First-principles data

We ran r²SCAN on Ir2Cu2Zn3 in Ibam and found that its heat of formation is -0.01 eV atom⁻¹.

When beta-MoSi2 in P6222 is calculated with r²SCAN+rVV10, the heat of formation is -0.47 eV atom⁻¹. In the lab, MoSi2 (I4/mmm) shows a formation enthalpy of -31.48 kcal/mol, or -0.455 eV/atom (298 K).